Simulation summary

Q: What does PET-MAD-S 1.6 (machine-learned potential) give for the (11-20) facet of hexagonal NaICl2 [P63/mmc] (d_slab = 10.9 Å)?
A: The surface energy γ is 0.1 J/m².

Q: What does r2SCAN+D3(BJ) give for the (010) facet of monoclinic Cs2AuCdO [P21/m] (d_slab = 9.7 Å)?
A: The surface energy γ is 0.4 J/m².

Q: What does DFT-PBEsol give for the (010) facet of orthorhombic ordered SnS0.5Te0.5 [Pmc21] (d_slab = 13.8 Å) (remark: doubtful: the cells may differ in a second way, such as a distortion that only some of them made, so their differences needn't come from the stated change)?
A: The surface energy γ is 0.3 J/m².

Task: estimate the DFT (LDA) result for the (11-20) surface of Ba2TlPCl2 [P-6m2] (8.9 Å film) (remark: doubtful: it includes the strain energy of another functional's geometry).
Answer: surface energy γ 0.4 J/m²